Computed values

Compound	Symmetry	System	Theory	Remark	Result
atomic O on the Si-terminated tetragonal MoSi2(112) surface	-	1.2 O atoms/nm², most stable site	rev-vdW-DF2	-	largest displacement of a host atom 0.31 Å; strain energy of the host lattice 0.33 eV
Re	P63/mmc	Mo migration by the vacancy mechanism, on Re's site, paired with a vacancy of Re	optB86b-vdW on r2SCAN geometries	not checked against measurements	migration barrier (within the (001) plane) 1.67 eV; upper bound on the migration barrier (in all three dimensions) 1.73 eV; top of the highest hop in which the guest moves (above the lowest guest-vacancy pair) 0.90 eV; solute-vacancy binding energy (positive if they attract) 0.11 eV
bare Cu(111) surface	-	reaction [C2F3O2]* + HfCl4 → Cl* + [C2F3O2]HfCl3* at a full inhibitor layer of CF3COOH (bound by CF3COOH → C2O2F3* + ½ H2; 6.1 per nm²), 1.48 nm² cell, gas at 10 Pa	transition-state theory on r2SCAN+rVV10	not checked against measurements; a chelated product may be lower; from a constrained structure, not a true saddle; the top may be a constrained point on the way into the layer; with estimated vibrations	log10 of the reverse rate constant in s⁻¹ (250 °C) -2.7
perovskite SrHfO3	-	(001) film at -3% biaxial strain, space group I4/mcm	DD-PBE0 on r2SCAN+rVV10 geometries	not checked against measurements	calculated band gap 6.28 eV
Ga2O3 in the amorphous phase	-	nearest metal to an H on metal at interstitial H (charge -1)	LAK ΔSCF on r2SCAN geometries	not checked against measurements; a learned potential made the glass; without the cell's charged background, about 0.2 eV higher per unit of positive charge; some sites aren't minima in HSE06; some sites include a lasting rearrangement of the glass; most sites probably have a lower form	core-level Ga 2p binding-energy shift (relative to its element's mean in the defect-free film, mean over 16 sites where that is Ga) -0.35 eV; core-level Ga 2p binding-energy shift (relative to its element's mean in the defect-free film, lowest of 16 sites where that is Ga) -0.86 eV; core-level Ga 2p binding-energy shift (relative to its element's mean in the defect-free film, highest of 16 sites where that is Ga) 0.11 eV; core-level Ga 2p binding-energy shift (relative to its element's mean in the defect-free film, mean over the 9 sites where it's bonded to 3 O and 1 H) -0.21 eV; core-level Ga 2p binding-energy shift (relative to its element's mean in the defect-free film, mean over the 6 sites where it's bonded to 4 O and 1 H) -0.47 eV
Au(NH3)(H2O)+ + NH3 = Au(NH3)2+ + H2O (aqueous)	-	-	ωB97M-V/C-PCM//B3LYP-D4 with no outer waters	the same calculation in ωB97M-V/SMD missed its lab check	log10 of the binding constant at 25 °C 12.9
amorphous phase of InGaZnO4 (270 K/ps quench)	-	In atom (bonded to 5 O; to 6 O without the defect; 2.79 Å from the defect) at interstitial H (charge +1; as a hydroxyl; nearest metals Ga at 2.4 Å, In at 2.6 Å, In at 2.8 Å, Zn at 2.9 Å and Ga at 3.1 Å)	LAK on r2SCAN geometries	such values missed their lab check, which had only other elements; a learned potential made the glass	quadrupole coupling C_Q of ¹¹⁵In -279 MHz
the aqueous conversion of [Al(HSO3)(OH)(H2O)4]⁺ (octahedral, singlet, ligand bound by 1 O, protonated at O) to [Al(SO3)(H2O)4]⁺ (octahedral, singlet, ligand bound by 2 O)	-	balanced by liquid water; ligand, in any protonation state: sulfite	PBE0-D3(BJ)/SMD//B3LYP-D4 with no outer waters	not checked against measurements	standard Gibbs energy change at 25 °C 7.3 kJ/mol
reaction MoHCp(CO)2* → MoCp(CO)2* + H* on Mo(110)	-	-	rev-vdW-DF2	this method puts whole depositions too far uphill	reaction energy (each species adsorbed separately) -0.35 eV
Si-terminated TiSi(210) slab with CHCHC adsorbed (bulk axes b < c < a)	-	-	rev-vdW-DF2	-	shortest bond from adsorbate C to surface Ti 2.00 Å; shortest bond from adsorbate C to surface Si 1.92 Å; longest C-C bond length within the adsorbate 1.43 Å; longest C-H bond length within the adsorbate 1.11 Å
oxidative addition (OA) saddle point of the gas-phase reaction RhCl(CO)2 + N2H4 → Rh(NH2)2Cl(CO)2	-	singlet path	ωB97X-D3(BJ)	spin-contaminated	N-N distance (breaking bond) 2.05 Å; N-N Mayer bond order (breaking bond) 0.55; Rh-N distance (shorter forming bond) 1.98 Å; Rh-N Mayer bond order (shorter forming bond) 0.67; Rh-N distance (longer forming bond) 2.21 Å; Rh-N Mayer bond order (longer forming bond) 0.56
reaction CoCp2* + H* → Co(Cp)* + CpH* on Co/Si-terminated CoSi(100)	-	-	rev-vdW-DF2	this method puts whole depositions too far uphill	reaction energy (each species adsorbed separately) -2.03 eV
gaseous Ta(NEtMe)	-	name: (ethylmethylamido)tantalum	binary-encounter-Bethe (BEB) theory on Hartree-Fock orbitals with an ωB97M-V threshold	not checked against measurements; its ionization threshold is unsure; Hartree-Fock's electronic state may differ from DFT's	peak total electron-impact ionization cross section 16.6 Å²; electron energy at the peak of the ionization cross section 66 eV
hydroxylated rutile SnO2(110), with 4.7 terminal OH and 4.7 bridging OH per nm²	-	-	HSE06 ΔSCF on r2SCAN+rVV10 geometries	its lab check passed, but had no case like this	core-level O 1s binding energy (interior line, about 7 Å deep, from the vacuum level, calibrated to one measured line) 536.03 eV
YB4	P4/mbm	r2SCAN structure	r2SCAN + SOC	-	product ρλ of resistivity and mean free path (constant mean free path, along a) 41.5 ×10⁻¹⁶ Ω m²; product ρλ of resistivity and mean free path (constant mean free path, along c) 19.9 ×10⁻¹⁶ Ω m²; product ρλ of resistivity and mean free path (constant mean free path, from the conductivity's mean over directions) 30.5 ×10⁻¹⁶ Ω m²
solid Al2(NiPr2)2H4	-	molecular crystal, space group C2/c, 2 formula units per primitive cell	r2SCAN+rVV10//rev-vdW-DF2	the same calculation in rev-vdW-DF2 missed its lab check on differences between like compounds; melting and decomposition are ignored; a very soft mode may overstate the entropy and pressure	log10 of the vapor pressure in Pa (25 °C) -4.5; log10 of the vapor pressure in Pa (125 °C) 0.8; log10 of the vapor pressure in Pa (175 °C) 2.5; log10 of the vapor pressure in Pa (225 °C) 3.8; sublimation temperature at a vapor pressure of 1 Torr 437 K
gaseous CCl2I2	-	name: dichlorodiiodomethane	ωB97X-D3(BJ)	-	C-Cl distance (center to ligand) 1.757 Å; C-I distance (center to ligand) 2.128 Å; Cl-C-Cl angle 110 degrees; Cl-C-I angle 109 degrees; I-C-I angle 109 degrees
Cl/Si(100)-(2×1) (1 ML, one Cl per dimer atom)	-	S atom (bonded to 2 Si of the surface) of adsorbed atomic S, coverage 0.85 per nm²	r2SCAN+rVV10	a bond of the surface opens	bond length S-Si (to the surface) 2.13 Å; height above the adsorbate-free surface's top heavy atom -0.6 Å
4H-SiC	P63mc	B on C's site next to interstitial C, 4H polytype, charge -1, on the C site with 4 Si at 1.89 Å, atom: C with 1 B at 1.45 Å and 3 Si at 1.78 to 1.93 Å, part of the defect	r2SCAN ΔSCF	such values missed their lab check	core-level C 1s binding-energy shift (relative to the mean over C's sites in the perfect crystal) -1.89 eV; initial-state part of the C 1s shift (relative to the mean over C's sites in the perfect crystal) -1.79 eV; final-state (screening) part of the C 1s shift (relative to the mean over C's sites in the perfect crystal) -0.10 eV
CH2CH* on Al-terminated RuAl(100)	-	-	rev-vdW-DF2	this method missed its lab check	formation energy (against CH4(g) and H2(g)) 2.18 eV
intermediate in the aqueous cleavage of the In-O bond of In(OH)2(H2O)-OSn(OH)3 (a cluster model of an oxide of In, Ga, Zn or Sn, such as IGZO or ITO) by HF with H3O⁺	-	3 further explicit waters, etchant at 1 mol/L, its parts already together, a path on which the metal first binds the new group; at this point: with the bond whole and a new group other than water on the metal	ωB97M-V/SMD//B3LYP-D4	-	In-O Wiberg bond order (bond to the leaving group) 0.38; intrinsic atomic orbital charge on the central In 1.66 e; intrinsic atomic orbital charge on the leaving O -0.87 e; In-F Wiberg bond order (new bond) 0.47
gas-phase reaction InFCl2 → InCl2 + F	-	-	CCSD(T)//PBE0-D3(BJ)	not checked against measurements	bond dissociation enthalpy at 298 K 435.6 kJ/mol
electron ionization of gaseous Rh(C2H4)(CO) with neutral loss of Rh(C2H4) to leave CO⁺ and 2 free electrons	-	-	ωB97M-V//ωB97X-D3(BJ)	not checked against measurements	thermochemical threshold energy at 0 K 15.75 eV
complex formed between HfCl4 and CH3 prior to the gas-phase abstraction yielding HfCl3 and CH3Cl	-	doublet	ωB97X-D3(BJ)	-	entropy at 298 K and 1 bar relative to the separated reactants -119.5 J/(mol K); Hf-C distance (additional bond between the two reactants) 2.89 Å; Hf-C Mayer bond order (additional bond between the two reactants) 0.27; total Hirshfeld charge on the first reactant's atoms -0.12 e; net spin population on the first reactant's atoms 0.17
alpha-quartz SiO2	-	phosphorus incorporated on the silicon sublattice complexed with fluorine incorporated on the oxygen sublattice, charge +1, spin 1/2, about C1 symmetry, nucleus: F with 1 Si at 1.59 Å, part of the defect, 2.87 Å from the atom with the most spin	DD-PBE0 on HSE06 geometries	this charge is never the stable one	isotropic ¹⁹F hyperfine coupling a 10.9 MHz; axial ¹⁹F hyperfine coupling b (A∥ = a + 2b) 2.19 MHz; net spin on the atom (in its Voronoi cell) 0.001 electrons
2H-MoS2	P63/mmc	manganese incorporated on the molybdenum sublattice	HSE06	this method missed its lab check on levels	emission width at 300 K (electron capture at charge 0) 0.16 eV
bare TiN(100)	-	reaction AlMe3 → C3H8Al* + H* (by C-H scission, with the H going to the surface's N; AlMe3 = trimethylaluminium), 1.16 nm² cell	optB88-vdW//r2SCAN+rVV10	r2SCAN+rVV10 missed its lab check on barriers	activation barrier (from the adsorbed state) 1.51 eV; transition-state energy (relative to the separated reactants) -0.39 eV
scandium-doped wurtzite GaN (4.17% of cation sites)	-	stress-free, one quasi-random Ga46Sc2N48 cell, single domain	HSE06	not checked against measurements	piezoelectric constant e33 0.85 C/m²; piezoelectric constant e31 -0.43 C/m²; piezoelectric constant e15 -0.29 C/m²; piezoelectric constant e31,f of a clamped film -0.66 C/m²
HfO2 in the tetragonal P42/nmc structure with Mg replacing 3.12% of the cations, charge-balanced by vacancies on 1.56% of the O sites	-	clamped to the polar phase's (111) plane at -1% biaxial strain, in its own lowest orientation, one quasi-random Hf31MgO63 cell	LDA	the same calculation in r2SCAN+rVV10 missed its lab check; the tetragonal cell is distorted, and is tetragonal only on average	energy relative to the polar Pca21 film 40.2 meV per formula unit
Pd_3 adsorbed on the (2×2) O(hcp)/Ru(0001) surface at 0.25 ML O coverage	-	lowest form found, unreacted with the surface	r2SCAN+rVV10	this method missed its lab check; rests on an intact structure that is metastable against reacting with the surface; the slab's magnetism may be an artefact; this method wrongly makes the bulk metal magnetic	energy per atom relative to the bulk metal 0.58 eV
monoclinic HfO2	P21/c	N on O's site next to Si on Hf's site, charge 0, spin 1/2, on the O site with 4 Hf at a mean 2.20 Å, about C1 symmetry, nucleus: N with 1 Si at 1.77 Å and 3 Hf at 2.38 to 2.78 Å, part of the defect and with the most spin	r2SCAN on HSE06 geometries	this charge is never the stable one	quadrupole coupling eQVzz/h of ¹⁴N 4.62 MHz; net spin on the atom (in its Voronoi cell) 0.751 electrons
the reaction AlH(CH3)2* + TiBr4* → AlH(CH3)2Br* + TiBr3* on Al-terminated γ-TiAl(110)	-	-	rev-vdW-DF2	this method puts whole depositions too far uphill; a bond is so stretched that an adsorbate may be little more than its pieces	reaction energy (each species adsorbed separately) 0.22 eV